compound & case & functional & remark & result \\
\hline
bare Ru(0001) surface & reaction Ru(tmm)(CO)3 → Ru(tmm)(CO)3* (between the inhibitors; Ru(tmm)(CO)3 = tricarbonyl(trimethylenemethane)ruthenium) at a full inhibitor layer of thiophene (bound by thiophene → C4H4S*; 2.5 per nm²), less one molecule per cell,, 1.57 nm² cell & rev-vdW-DF2//r2SCAN+rVV10 & not checked against measurements & energy of the adsorbed products relative to the separated reactants -1.43 eV \\
c-C5H5(a) → c-[CCHCHCHCH](a) + H(a) on Mo(321) & - & r2SCAN+rVV10//rev-vdW-DF2 & not checked against measurements & reaction energy E_rxn, non-interacting separate adsorbates -0.35 eV \\
SiOCH model surface of methylated a-SiO₂ (2.8 Si-CH₃/nm², 1.4 OH/nm²) & reaction O-H* + Si(OH)(OtBu)3 → O-Si(OH)(OtBu)2* + tBuOH (Si(OH)(OtBu)3 = tris(tert-butoxy)(hydroxy)silane), 1.45 nm² cell & HSE06-D3(BJ)//r2SCAN+rVV10 & not checked against measurements; one patch of a glass that a learned potential made; the slab may have a lower form & energy of the adsorbed products relative to the separated reactants -1.22 eV; energy of the separated products relative to the separated reactants -0.67 eV; overall reaction energy, separated reactants to separated products (annealed surface) -0.87 eV; by-product desorption energy 0.54 eV \\
bare (001) surface of monoclinic HfO₂ & etch step *HfCl2 + HCl(g) → *HfCl2-Cl + H (on 1 O) (HCl splitting its H-Cl bond; once the site has reacted with 2 HCl), 1.06 nm² cell & ωB97M-V//r2SCAN+rVV10 & not checked against measurements; the surface is metastable, as it has a lower form & reaction energy from the separated reactants to the product -1.14 eV \\
hydroxylated monoclinic ZrO2(-111), with 4.5 bridging OH per nm² & reaction C4H10O3P* + H2O → BuPO3H2 + OH* at a full inhibitor layer of butylphosphonic acid (bound by BuPO3H2 + OH* → PC4H10O3* + H2O; 4.5 per nm²), 1.33 nm² cell & optB88-vdW//r2SCAN+rVV10 & r2SCAN+rVV10 missed its lab check on layers' densities and losses; the reference surface relaxed to a lower form & energy of the adsorbed products relative to the separated reactants 0.33 eV \\
hydrogenated amorphous silicon carbonitride (SiCN:H) with 39% H (modelled as Si36N22C28H54) & reaction Si-H + CH3OH → Si-OCH3 + H2 of one molecule with one Si-H bond, mean over 3 typical bonds & r2SCAN on r2SCAN+rVV10 geometries & the same calculation in r2SCAN+rVV10 missed its lab check on reaction energies; the glass is a bond-switching model & overall reaction energy from the separated molecule and glass to the reacted glass and gaseous by-product (negative if exothermic) -0.78 eV \\
reaction cod* → cyclo[CCH2CH2CHCHCH2CH2CH]* + H* on Al-terminated θ-CuAl2(001) & cod: 1,5-cyclooctadiene & optB88-vdW//rev-vdW-DF2 & not checked against measurements & reaction energy E_rxn, non-interacting separate adsorbates 0.10 eV \\
reaction Rh(acac)(CO)2* → Rh(acac)(CO)* + CO* on Rh(211) & acac: acetylacetonate & r2SCAN+rVV10//rev-vdW-DF2 & this method puts whole depositions too far uphill; the slab's lower magnetic state isn't used & reaction energy E_rxn, non-interacting separate adsorbates -0.26 eV \\
dissociation step *CHCCHCHC → *CCHCHC + *CH on the (111) facet of Ni & - & rev-vdW-DF2 & not checked against measurements & reaction energy E_rxn, non-interacting separate adsorbates 0.39 eV \\
SiFI₂* -> SiI₂* + F* on IrSi(011) with Si termination, in the b < a < c setting & - & rev-vdW-DF2 & not checked against measurements & reaction energy E_rxn, non-interacting separate adsorbates -0.60 eV \\
the reaction CH3CH2CH2C* → CH3CH2CHC* + H* on Si-terminated CoSi2(111) & - & rev-vdW-DF2 & not checked against measurements & reaction energy E_rxn, non-interacting separate adsorbates -0.10 eV \\
the reaction Ti(CH3CH(CH3)O)3(NH2)* + H* → Ti(CH3CH(CH3)O)2(NH2)* + CH3CH(CH3)OH* on N/Ti-terminated TiN(100) & - & optB88-vdW//rev-vdW-DF2 & this method puts whole depositions too far uphill & reaction energy E_rxn, non-interacting separate adsorbates 1.79 eV \\
loss of one H atom from adsorbed CH₂OH to the surface, forming CHOH* and H*, on Si-terminated Mo₃Si(110) & - & RPBE//rev-vdW-DF2 & not checked against measurements & reaction energy E_rxn, non-interacting separate adsorbates 0.71 eV \\
H loss from adsorbed CH₃CHC to give CH₂CHC* and H* on β-Mo₂N(001) with Mo/N termination & - & optB88-vdW//rev-vdW-DF2 & not checked against measurements; the program warned about an electronic state & reaction energy E_rxn, non-interacting separate adsorbates -0.01 eV \\
SiCl₂CH₂CHCH₂* -> SiClCH₂CHCH₂* + Cl* on PtSi(011) with Si termination, in the b < a < c setting & - & rev-vdW-DF2 & not checked against measurements & reaction energy E_rxn, non-interacting separate adsorbates -0.49 eV \\
amorphous Al2SiO5 & reaction Si-O + HF → Si-F + H-O of one molecule with one Si-O bond, mean over 3 typical bonds & rev-vdW-DF2 on r2SCAN+rVV10 geometries & the same calculation in r2SCAN+rVV10 missed its lab check on reaction energies; a learned potential made the glass; the search is unsure in glasses with a metal; at some sites it includes a lasting rearrangement of the glass & reaction energy ΔE referenced to the isolated molecule and the bare glass, negative if favorable 0.13 eV \\